single Cu adatom on Cu(111) with 25% of the surface-layer atoms replaced by Co by r2SCAN+rVV10 (remark: not checked against measurements; the added element's arrangement is assumed) → Ea for hopping along the fast-diffusion direction 0.006 eV